Simulation summary

Q: What does GGA-PBEsol give for the TiVN<sub>2</sub>(10-14) surface (space group R-3m, no. 166)?
A: The work function is 3.4 eV.

Task: estimate the r2SCAN+rVV10 result for B8 BeTe.
Answer: formation energy 0.1 eV/atom

Task: estimate the r2SCAN meta-GGA result for the Hf<sub>2</sub>SiC(21-30) surface (space group P6<sub>3</sub>/mmc, no. 194).
Answer: work function 3.2 eV

Q: What does r2SCAN+rVV10 give for CrB-type YCo?
A: The density is 5.95 g/cm³, the energy above competing phases is 10 meV/atom, the cohesive energy is 4.75 eV/atom and the states at Fermi level is 0.26 per eV per atom.

Q: What does r2SCAN meta-GGA give for Ba<sub>2</sub>XeO<sub>6</sub> (space group Fm-3m, no. 225)?
A: The formation energy is -1.2 eV/atom.

Task: estimate the r2SCAN+rVV10 result for GdMg<sub>7</sub>Hg<sub>24</sub>SbTe<sub>31</sub> (space group R3m, no. 160).
Answer: shear modulus 13 GPa and Young's modulus 35 GPa

Q: What does r2SCAN meta-GGA give for Y<sub>3</sub>Al (space group Cmcm, no. 63)?
A: The computed band gap is 0.0 eV.

Task: estimate the r2SCAN meta-GGA result for Heusler HoPbPd2.
Answer: bulk modulus 110 GPa